{"formula": "clean TiN(100) vs. a-Al2O3 with 7.2 OH/nm²", "case": "initial uptake of bis(tert-butylimido)bis(dimethylamido)molybdenum after the inhibitor pyridine (100 Pa; a layer with a one-molecule gap in each cell wherever it stays), partial pressure of the precursor: 10 Pa", "xc": "transition-state theory on optB88-vdW//r2SCAN+rVV10 (no better than guessing on published processes)", "remark": "r2SCAN+rVV10 missed its lab check on sticking probabilities; first steps on ideal surfaces, not a film's selectivity; one patch of a glass that a learned potential made; the limits are for a further step that takes 1 s or no time; the slab has a lower form; this approach missed its lab check on selectivity; uptake on TiN(100) is rough", "lower bound of log10 of the TiN(100)-to-Al2O3 uptake-rate ratio at 150 °C": -25.8, "lower bound of log10 of the TiN(100)-to-Al2O3 uptake-rate ratio at 250 °C": -25.3, "lower bound of log10 of the TiN(100)-to-Al2O3 uptake-rate ratio at 350 °C": -24.7, "upper limit of the common logarithm of the ratio of the uptake rate on the (100) surface of TiN to that on Al2O3 at 150 °C": -15.7, "upper limit of the common logarithm of the ratio of the uptake rate on the (100) surface of TiN to that on Al2O3 at 250 °C": -14.9, "upper limit of the common logarithm of the ratio of the uptake rate on the (100) surface of TiN to that on Al2O3 at 350 °C": -14.1}